DFT results

## gaseous Mo(NtBu)2(NMe2)2, name: bis(tert-butylimido)bis(dimethylamido)molybdenum
PBE0-D3(BJ)//ωB97X-D3(BJ) results
remark: not checked against measurements
vertical ionization potential: 6.76 eV
adiabatic ionization energy: 6.72 eV
adiabatic electron affinity Eea: 0.36 eV
VDE of the anion: 1.30 eV